Computed values

| compound | symmetry | system | experiment | theory | remark | result |
|---|---|---|---|---|---|---|
| ordered Si$_{0.5}$Ge$_{0.5}$ | P6$_3$/mmc, No. 194 | - | - | SevenNet-0 (machine-learned potential) | doubtful: it relaxed to a cell whose proportions differ from the given one's by over 8% | relative total energy (R$\bar{3}$m phase taken as zero) 292.2 meV per atom |
| ZnBi$_2$GeO$_6$ | R3, No. 146 | in the unit cell of ZnBi$_2$SnO$_6$ | - | GGA-PBEsol | doubtful | hole effective mass (harmonic mean over directions) 2.215 m₀ |
| Ti$_2$TaNbB$_8$ | Pmmm, No. 47 | biaxially strained by +3% in the (100) plane, cell otherwise fixed | - | PET-OMat-S (machine-learned potential) | - | ΔE vs. the undeformed cell 30.49 meV per atom; mean in-plane stress (negative in compression) 16.95 GPa |
| Mg$_3$PAs | Cmme, No. 67 | - | - | HSE | - | calculated direct band gap 1.323 eV |
| Mg$_2$AsCl | R3m, No. 160 | - | - | GGA-PBE | - | E$_f$ -0.83 eV/atom |
| Sr3Fe2O6 | I4/mmm | - | formation enthalpy -2.699 eV/atom (298 K) | LDA | - | E$_f$ -2.51 eV/atom |
| Ag$_2$V$_3$S$_6$Te | P$\bar{6}$2m, No. 189 | - | - | WC | - | DOS near E$_F$ (about ±0.4 eV) 0.457 states/eV per atom |
| Pb$_3$ZrTi$_2$O$_9$ | P4mm, No. 99 | -1% strain applied along the [001] axis | - | PW91 | - | electron effective mass 0.78 m₀ |